First-principles data

PET-OMat-S+D3(BJ) (machine-learned potential) gives In3AlPAs3 (R3m) ((0001) biaxial strain, ε = +0.75%) an energy relative to the unstrained cell of 1.064 meV/atom and a mean in-plane stress, positive in tension of 0.886 GPa. r2SCAN meta-GGA predicts that SnGe2 (tin germanide) (Pnnm) has a density of states within about 0.2 eV of the Fermi level of 0.448 states/eV per atom. DFT-LDA predicts that tetragonal perovskite PbTiO3 (+2% (110) biaxial strain, out-of-plane dimension fixed) has a calculated smallest direct gap of 2.785 eV. DFT (PBEsol) predicts that SrCa3F8 (strontium calcium fluoride) (Pm-3m) (+1% [111] uniaxial strain) has a lattice constant a of 5.522 Å, a density of 3.549 g/cm³, a mean distance to the nearest neighbour of 2.373 Å, a shortest distance from F to its first shell of neighbours of 2.366 Å, a longest distance from F to its first shell of neighbours of 2.834 Å and a mean transverse strain of -0.325 %. SevenNet-0 (machine-learned potential) gives VWSi4 (vanadium tungsten silicide) (C2/m) (+2% [010] uniaxial strain) a volume of 13.4 Å³ per atom. TPSS predicts that ZnSiN2 (P-6m2) has a density of states within about 0.2 eV of the Fermi level of 0.383 states/eV per atom and a mean Fermi velocity of 3.444 10⁵ m/s. DFT (PBE) predicts that the Ag-Co compound AgCo (Pmmn) (lattice fixed to that of AgAl) has a calculated band gap of 0.00 eV. DFT (PBEsol) gives FeCo2Sn3 (Cmmm) (-1% uniaxial strain along [100]) a longest distance from Fe to its first shell of neighbours of 2.600 Å and a mean transverse strain of 0.264 %. PBE+SOC gives a two-dimensional (2D) nanosheet of LiGaTe2 (lithium gallium telluride) (remark: doubtful) a density of states within about 0.2 eV of the Fermi level of 0.302 states/eV per atom. HSE06@PBE gives K2ReCl3Br3 (R3m) (+3% shear strain between [0001] and [1-100]) a calculated band gap of 2.60 eV. DFT (PBE) gives MnNbAs2 (manganese niobium arsenide) (P-3m1) ((0001) biaxial strain, ε = +2%) (remark: doubtful: it relaxed to a cell whose proportions differ from the given one's by over 8%) a volume of 18.0 Å³ per atom. DFT (PBE) predicts that Sn2CO6 (C222) has a calculated smallest direct gap of 1.605 eV.